Computed values

Crystal  Symmetry  System  Method  Remark  Result
Gd$_3$AlO$_6$  Cmc2$_1$  interstitial Na  DFT-r2SCAN  may include the filling of a band  E$_b$ of one added Na atom -3.43 eV; insertion voltage for a single Na atom -3.43 V
ScIrO$_4$  P2$_1$/c  interstitial Na  DFT-r2SCAN  may include the filling of a band  E$_b$ of one added Na atom 0.64 eV; insertion voltage for a single Na atom 0.64 V
CsC$_2$N$_5$  C2/c  interstitial Na  DFT-r2SCAN  for that concentration alone  E$_b$ of one added Na atom -0.24 eV
Hg2CdSe3  Cc  interstitial Na  r²SCAN+rVV10  -  E$_b$ of one added Na atom 1.04 eV; insertion voltage for a single Na atom 1.04 V; excess volume of the cell with one added Na atom over the pristine cell 14.9 Å³; change in the cell's net magnetic moment due to a single sodium interstitial 0.00 Bohr magnetons
Zn5Te4Se  P3m1  interstitial Na  r²SCAN+rVV10  may include the filling of a band  E$_b$ of one added Na atom -0.42 eV; insertion voltage for a single Na atom -0.42 V
Sr$_4$Bi$_6$O$_{19}$  I23  interstitial Na  DFT-r2SCAN  may include the filling of a band  E$_b$ of one added Na atom 2.62 eV; insertion voltage for a single Na atom 2.62 V
ZrO2  Pca21  interstitial Na  DFT-r2SCAN  may include the filling of a band  E$_b$ of one added Na atom -3.93 eV; insertion voltage for a single Na atom -3.93 V
MgHgSeS  R3m  interstitial Na  r²SCAN+rVV10  may include the filling of a band  E$_b$ of one added Na atom 0.00 eV; insertion voltage for a single Na atom 0.00 V
Sr$_6$Cu$_3$N$_5$  P4$_2$mc  interstitial Na  DFT-r2SCAN  may include the filling of a band  E$_b$ of one added Na atom -2.26 eV; insertion voltage for a single Na atom -2.26 V
Mg$_2$Pt$_6$B  P4/mmm  interstitial Na  DFT-r2SCAN  -  E$_b$ of one added Na atom -1.98 eV; insertion voltage for a single Na atom -1.98 V; excess volume of the cell with one added Na atom over the pristine cell 17.6 Å³; change in the cell's net magnetic moment due to a single sodium interstitial 0.00 Bohr magnetons